DFT results

PBE0 gives B1 PbTe a theoretical direct band gap of 1.637 eV. As measured, it has a smallest direct gap of 0.32 eV (rocksalt, 300 K, direct).